First-principles data

## Cd4Te3Se (Pmm2)
DFT (r2SCAN) results
electronic band gap at room temperature from the r2SCAN+rVV10 functional: 0.87 eV